Relaxed structures from a DFT study of an N vacancy near the interface of HfO2 on GaN(0001)

They can include metastable forms and reference structures, such as a clean host or a free molecule. Learned potentials proposed many of the starting structures, and made any amorphous part.

A periodic cell (Ga150H8Hf72N149O146, charge +1), relaxed in HSE06:
525
Lattice="11.037 11.47 0 -11.92 11.47 0 0.3635 -0.1144 23.3649" pbc="T T T"
N -2.528 2.602 0.093
N 2.57 3.977 0.124
N -6.589 6.388 0.126
N 4.893 6.388 0.135
N -1.227 7.871 0.098
N -10.484 10.254 0.118
N 0.996 10.255 0.124
N -5.199 11.892 0.088
N 6.279 11.891 0.09
N -2.967 14.071 0.095
N 5.335 14.848 0.087
N -6.142 14.851 0.089
N 2.127 15.446 0.117
N 1.393 18.495 0.144
N -1.67 19.341 0.101
N 0.572 1.592 0.2
N -0.504 4.722 0.167
N 1.842 7.026 0.163
N -4.48 8.635 0.211
N 6.998 8.636 0.214
N -7.314 9.346 0.222
N 4.167 9.347 0.233
N 0.129 13.056 0.2
N -0.942 16.191 0.16
N -3.471 5.638 0.275
N -2.147 10.925 0.338
N 9.331 10.927 0.334
N -3.912 17.108 0.28
N 3.226 12.449 0.371
N -8.253 12.45 0.37
Ga 4.375 4.57 0.719
Ga 0.552 8.436 0.669
Ga -2.662 9.076 0.721
Ga 3.93 16.041 0.722
Ga 0.113 19.899 0.704
Ga -3.1 20.548 0.725
Ga -0.747 2.908 0.825
Ga 1.257 5.253 0.779
Ga -1.648 6.11 0.824
Ga -5.639 10.077 0.846
Ga 5.842 10.079 0.846
Ga -8.681 10.597 0.768
Ga 2.799 10.6 0.767
Ga -3.435 12.315 0.791
Ga 8.043 12.315 0.79
Ga -1.185 14.38 0.83
Ga -4.371 15.258 0.783
Ga 7.104 15.258 0.781
Ga 0.82 16.731 0.802
Ga -2.085 17.577 0.829
Ga -4.85 6.861 0.947
Ga 3.567 7.615 0.879
Ga -6.527 13.097 0.871
Ga 4.95 13.098 0.872
Ga -9.673 13.67 0.903
Ga 1.805 13.673 0.901
Ga -5.286 18.331 0.95
Ga 3.11 19.078 0.894
Ga -11.813 11.386 0.991
Ga -0.337 11.387 0.995
N 4.444 4.576 2.725
N 0.506 8.396 2.715
N -2.594 9.133 2.728
N 4.002 16.046 2.723
N 0.071 19.864 2.709
N -3.039 20.606 2.728
N -0.8 3.005 2.798
N -3.904 3.816 2.757
N 1.354 5.312 2.775
N -1.703 6.102 2.783
N 3.573 7.62 2.837
N -5.651 9.976 2.8
N 5.824 9.975 2.805
N -8.749 10.67 2.763
N 2.73 10.667 2.765
N -3.45 12.231 2.758
N 8.027 12.233 2.757
N -6.54 13.012 2.805
N 4.938 13.011 2.806
N -9.651 13.732 2.841
N 1.828 13.728 2.837
N -1.241 14.471 2.798
N -4.344 15.285 2.758
N 0.915 16.788 2.766
N -2.144 17.572 2.784
N 3.134 19.092 2.822
N -4.814 6.857 2.851
N -0.372 11.41 2.894
N -5.26 18.327 2.856
N -0.816 22.886 2.888
Ga 1.789 7.101 3.252
Ga -2.579 2.536 3.41
Ga 2.705 4.055 3.403
Ga -0.407 4.8 3.409
Ga -3.464 5.588 3.428
Ga 4.892 6.327 3.428
Ga -1.265 7.891 3.381
Ga -4.349 8.665 3.41
Ga 7.133 8.667 3.413
Ga -7.421 9.419 3.404
Ga 4.058 9.429 3.403
Ga -10.496 10.139 3.425
Ga 0.987 10.146 3.425
Ga -2.17 10.911 3.412
Ga 9.31 10.912 3.412
Ga -5.207 11.743 3.428
Ga 6.271 11.745 3.429
Ga -8.308 12.449 3.407
Ga 3.17 12.454 3.407
Ga -3.017 14.005 3.412
Ga -6.12 14.803 3.393
Ga 5.354 14.807 3.393
Ga 2.254 15.532 3.404
Ga -0.835 16.272 3.413
Ga -3.899 17.058 3.429
Ga 4.444 17.806 3.428
Ga 1.354 18.576 3.4
Ga -1.695 19.365 3.383
Ga 0.504 1.747 3.464
Ga 0.065 13.218 3.466
N 0.5 1.767 5.404
N -2.573 2.533 5.375
N 2.701 4.096 5.364
N -0.371 4.838 5.375
N -3.461 5.594 5.38
N 4.888 6.358 5.377
N -1.235 7.875 5.354
N -4.335 8.646 5.368
N 7.128 8.648 5.37
N -7.428 9.408 5.363
N 4.032 9.39 5.364
N 0.968 10.127 5.381
N -2.148 10.92 5.368
N 9.325 10.927 5.368
N -5.215 11.709 5.371
N 6.259 11.706 5.372
N -8.318 12.471 5.36
N 3.162 12.454 5.36
N 0.061 13.219 5.406
N -3.02 13.995 5.376
N -6.117 14.784 5.35
N 5.365 14.78 5.35
N 2.264 15.533 5.364
N -0.83 16.284 5.378
N -3.915 17.064 5.382
N 4.471 17.825 5.375
N 1.371 18.582 5.364
N -1.705 19.355 5.355
N 0.514 21.631 5.38
Ga 2.273 2.274 5.984
Ga -0.814 3.043 6.034
Ga 4.48 4.569 5.998
Ga 1.378 5.349 6.017
Ga -1.703 6.103 6.016
Ga -4.8 6.87 6.007
Ga 6.681 6.874 6.011
Ga 3.596 7.633 6.023
Ga 0.507 8.366 6.026
Ga -2.581 9.15 6.025
Ga 8.894 9.15 6.022
Ga -5.665 9.92 5.999
Ga 5.814 9.92 6.004
Ga -8.754 10.678 5.995
Ga 2.726 10.679 6.003
Ga -0.384 11.428 5.999
Ga 11.096 11.436 5.995
Ga -3.455 12.207 6.014
Ga 8.024 12.21 6.013
Ga -6.545 12.982 5.97
Ga 4.932 12.984 5.971
Ga 1.837 13.739 5.983
Ga -1.258 14.508 6.032
Ga -4.344 15.273 5.997
Ga 7.132 15.276 5.996
Ga 4.033 16.044 5.991
Ga 0.935 16.802 6.007
Ga -2.14 17.575 6.01
Ga 3.14 19.1 5.997
Ga 0.053 19.852 6.016
N 2.28 2.276 7.924
N 4.489 4.572 7.935
N -5.673 9.911 7.947
N 5.8 9.91 7.949
N -8.761 10.68 7.941
N 2.719 10.677 7.944
N -0.38 11.447 7.947
N 11.095 11.456 7.947
N -6.535 12.966 7.908
N 4.942 12.965 7.909
N 1.839 13.739 7.926
N -4.335 15.269 7.947
N 7.143 15.27 7.947
N 4.047 16.042 7.933
N -0.806 3.052 8.003
N 1.383 5.346 7.968
N -1.703 6.103 7.973
N -4.802 6.874 7.966
N 6.671 6.875 7.967
N 3.571 7.625 7.962
N 0.497 8.374 7.968
N -2.581 9.153 7.978
N 8.89 9.156 7.978
N -3.451 12.192 7.966
N 8.025 12.196 7.965
N -1.25 14.514 8.004
N 0.937 16.803 7.974
N -2.146 17.573 7.972
N 3.137 19.098 7.959
N 0.044 19.854 7.973
Ga 2.732 4.048 8.547
Ga -8.3 12.472 8.534
Ga 3.179 12.476 8.539
Ga -6.11 14.741 8.536
Ga 5.364 14.746 8.534
Ga 2.285 15.52 8.543
Ga 0.533 1.751 8.592
Ga -0.389 4.848 8.639
Ga -3.481 5.595 8.584
Ga 4.91 6.349 8.601
Ga 1.82 7.121 8.628
Ga -1.286 7.878 8.645
Ga -4.353 8.661 8.632
Ga 7.127 8.662 8.635
Ga -7.434 9.41 8.591
Ga 4.045 9.418 8.601
Ga 0.945 10.186 8.565
Ga -2.124 10.928 8.638
Ga 9.354 10.929 8.635
Ga -5.229 11.685 8.582
Ga 6.25 11.689 8.584
Ga 0.092 13.22 8.591
Ga -3.028 13.974 8.581
Ga 8.449 13.976 8.581
Ga -0.827 16.316 8.635
Ga -3.917 17.064 8.583
Ga 4.462 17.826 8.592
Ga 1.377 18.592 8.603
Ga -1.724 19.352 8.641
Ga 0.5 21.654 8.56
N 2.76 4.04 10.479
N -3.499 5.588 10.531
N -7.45 9.417 10.546
N 4.028 9.414 10.549
N 0.936 10.195 10.495
N -5.221 11.671 10.526
N 6.257 11.67 10.527
N -8.279 12.481 10.457
N 3.2 12.478 10.461
N 8.45 13.955 10.549
N -6.108 14.725 10.459
N 5.372 14.724 10.459
N 2.319 15.507 10.479
N -3.944 17.057 10.531
N 0.494 21.668 10.494
N 0.565 1.766 10.562
N -0.373 4.857 10.643
N 4.876 6.356 10.559
N 1.798 7.117 10.594
N -1.287 7.881 10.597
N -4.363 8.675 10.583
N 7.113 8.675 10.585
N -2.1 10.935 10.598
N 9.378 10.936 10.597
N 0.123 13.232 10.562
N -3.03 13.952 10.551
N -0.819 16.325 10.644
N 4.437 17.825 10.557
N 1.355 18.587 10.585
N -1.733 19.351 10.598
Ga 2.367 2.267 11.123
Ga -0.807 3.026 11.068
Ga 4.523 4.527 11.119
Ga 1.465 5.278 11.14
Ga -4.813 6.893 11.143
Ga 6.668 6.893 11.147
Ga 0.467 8.451 11.126
Ga -8.772 10.719 11.078
Ga 2.706 10.72 11.085
Ga 1.925 13.739 11.124
Ga -1.248 14.496 11.067
Ga -4.373 15.254 11.05
Ga 7.105 15.255 11.05
Ga 4.081 15.998 11.115
Ga 1.023 16.75 11.128
Ga 0.027 19.92 11.114
Ga 3.567 7.656 11.198
Ga 11.138 11.45 11.247
Ga -3.48 12.138 11.162
Ga 8 12.139 11.161
Ga -6.525 12.959 11.159
Ga 4.954 12.961 11.161
Ga 3.122 19.126 11.186
Ga -1.777 6.122 11.294
Ga -2.601 9.159 11.335
Ga 8.879 9.16 11.334
Ga -5.708 9.938 11.263
Ga 5.772 9.939 11.267
Ga -0.341 11.451 11.251
Ga -2.218 17.591 11.292
O -0.884 2.791 12.915
O 2.053 5.274 12.946
H -2.618 9.246 12.889
H 8.851 9.253 12.889
O -8.979 11.031 12.86
O 2.501 11.029 12.864
O -1.327 14.255 12.915
O -4.41 15.148 12.918
O 7.07 15.151 12.919
O -7.129 15.694 12.942
O 4.35 15.691 12.941
O 1.608 16.741 12.942
O 2.494 2.396 13.015
O -5.073 6.888 12.984
O 6.402 6.887 12.985
O 0.635 8.629 12.992
O -6.556 12.741 12.959
O 4.923 12.739 12.961
O 2.052 13.868 13.018
O 0.192 20.099 12.986
O 0.333 0.087 13.117
O -2.207 6.246 13.066
O 3.393 7.864 13.076
O -5.834 9.918 13.122
O 5.644 9.918 13.125
O -0.108 11.555 13.119
O -3.615 12.077 13.083
O 7.864 12.082 13.082
O -2.655 17.713 13.065
O 2.949 19.334 13.071
Hf 1.536 7.052 13.899
Hf -3.109 13.936 13.893
Hf 8.37 13.94 13.895
Hf 1.092 18.52 13.889
Hf 0.693 1.935 13.981
Hf 0.25 13.404 13.984
Hf -5.053 5.094 14.085
Hf -5.49 16.562 14.088
Hf -6.34 8.035 14.178
Hf 5.141 8.035 14.187
Hf -8.004 12.295 14.165
Hf 3.475 12.296 14.169
Hf 3.338 4.345 14.338
Hf -10.254 10.206 14.326
Hf 1.226 10.207 14.336
Hf 2.89 15.813 14.329
O 4.701 6.03 14.615
Hf -4.604 11.084 14.612
Hf 6.876 11.088 14.61
O 4.255 17.501 14.609
O -0.037 5.994 14.69
O -0.481 17.463 14.691
O -2.491 4.098 15.045
Hf -2.049 6.191 15.004
O -4.669 9.01 14.981
O 6.809 9.013 14.984
O -2.936 15.566 15.042
Hf -2.491 17.66 15.002
O -10.045 12.283 15.147
O 1.435 12.281 15.145
O 1.478 3.418 15.194
O -8.402 10.459 15.164
O 3.08 10.459 15.168
O 1.033 14.887 15.2
O -1.019 1.839 15.359
O 2.417 5.919 15.425
O -1.464 13.307 15.359
O -7.948 14 15.448
O 3.529 14.003 15.449
O 1.97 17.386 15.422
O 1.445 8.293 15.476
O -6.355 11.852 15.546
O 5.126 11.853 15.547
O -4.183 13.175 15.493
O 7.297 13.178 15.493
O 1 19.76 15.47
O -4.046 6.291 15.555
O -4.489 17.756 15.554
O -0.154 10.171 15.799
O -5.903 15.557 15.78
O 5.581 15.559 15.778
O -0.597 21.642 15.79
O -2.945 10.737 15.87
O 8.537 10.744 15.868
O -7.195 8.379 16.103
O 4.282 8.378 16.11
O -1.791 7.946 16.226
O -2.232 19.419 16.216
Hf 0.698 4.955 16.327
Hf 0.253 16.429 16.331
Hf -3.643 8.868 16.66
Hf 7.842 8.878 16.66
Hf -1.208 11.654 16.677
Hf 10.276 11.657 16.675
Hf -5.901 13.689 16.696
Hf 5.576 13.692 16.697
Hf -2.102 3.146 16.892
O -1.499 5.274 16.853
Hf -7.294 10.383 16.855
Hf 4.189 10.384 16.859
Hf -2.544 14.615 16.889
O -1.948 16.742 16.854
Hf 2.982 7.12 17.014
Hf -9.388 13.683 17.035
Hf 2.089 13.687 17.04
Hf 2.542 18.593 17.002
O -5.254 10.159 17.146
Hf 0 8.588 17.167
O 6.227 10.16 17.15
Hf -0.443 20.062 17.153
O 2.438 4.343 17.35
O 4.656 5.868 17.327
O 4.213 17.332 17.314
Hf -4.799 5.459 17.409
O 1.988 15.819 17.359
Hf -5.236 16.928 17.413
O 0.845 1.225 17.549
O 0.745 6.601 17.496
O 0.4 12.695 17.542
O 0.286 18.077 17.504
O -0.109 3.629 17.628
O -4.375 14.915 17.567
O 7.105 14.92 17.57
O -0.553 15.102 17.631
O -8.374 11.985 17.711
O 3.108 11.988 17.709
O -4.566 7.497 17.888
O 6.936 7.496 17.886
O 2.069 8.893 17.869
O 1.626 20.368 17.855
O -2.113 12.919 18.031
O 9.366 12.918 18.031
O -7.498 14.286 18.104
O 3.985 14.295 18.099
O -0.85 10.2 18.185
O -1.284 21.669 18.182
O -5.802 12.387 18.351
O 5.676 12.391 18.35
O -3.283 9.57 18.672
O 8.203 9.581 18.67
Hf 3.831 4.719 18.8
O -3.068 5.798 18.824
Hf 3.388 16.2 18.798
O -3.517 17.244 18.833
Hf -1.106 5.615 18.858
O -7.064 9.852 18.853
O 4.417 9.854 18.858
Hf -1.55 17.076 18.863
O 3.064 6.706 19.093
O -1.008 7.64 19.119
O 2.628 18.186 19.072
O -1.523 19.104 19.126
Hf 0.048 2.267 19.197
Hf -5.101 10.562 19.166
Hf 6.381 10.568 19.168
Hf -0.39 13.734 19.195
O -6.051 16.299 19.24
O 5.428 16.311 19.241
O 2.119 2.767 19.339
O 1.692 14.208 19.33
Hf -7.576 12.604 19.616
Hf 3.898 12.616 19.613
O -1.409 3.721 19.653
Hf -3.588 7.586 19.714
Hf -8.628 8.917 19.714
Hf 2.856 8.925 19.725
O -1.845 15.184 19.661
Hf -3.992 19.057 19.702
Hf -1.831 10.473 19.948
Hf 9.652 10.477 19.949
O -0.068 0.562 20.306
O -0.513 12.029 20.302
O -5.049 8.909 20.436
O 6.447 8.908 20.426
O -9.139 10.699 20.368
O 2.33 10.702 20.37
O -3.555 11.629 20.431
O 7.923 11.637 20.433
O -6.197 11.524 20.741
O 5.279 11.529 20.741
O -6.365 13.965 20.699
O 5.11 13.971 20.696
O 1.348 5.127 20.814
O 0.918 16.583 20.777
O 0.905 19.355 20.843
O 1.363 7.899 20.872
O 3.905 4.698 20.954
O -2.438 8.729 20.982
O 3.466 16.174 20.953
O -2.881 20.216 21.001
O -1.419 5.896 21.075
O -7.484 7.925 21.134
O 4.01 7.933 21.142
Hf -5.75 15.865 21.143
Hf 5.715 15.874 21.149
O -1.854 17.362 21.081
O -4.6 6.457 21.183
O -5.03 17.927 21.179
O -0.758 21.333 21.245
O 0.19 2.844 21.3
Hf -0.635 7.824 21.281
O -0.328 9.866 21.258
O -8.966 12.944 21.324
O 2.514 12.944 21.331
O -0.238 14.307 21.3
O -3.982 14.871 21.285
O 7.491 14.877 21.282
Hf -1.085 19.297 21.298
Hf 2.135 3.338 21.431
Hf 2.652 6.436 21.429
Hf 1.704 14.81 21.434
Hf 2.193 17.907 21.434
Hf -4.818 12.799 21.497
Hf 6.656 12.805 21.497
Hf -10.476 11.406 21.613
Hf 0.994 11.418 21.613
Hf -1.487 3.924 21.677
Hf -1.914 15.389 21.686
Hf -5.707 8.022 22.069
Hf 5.8 8.019 22.052
H -3.211 5.76 22.651
H -1.673 10.808 22.694
H 9.801 10.81 22.69
H -7.946 12.442 22.718
H 3.531 12.441 22.719
H -3.649 17.227 22.655
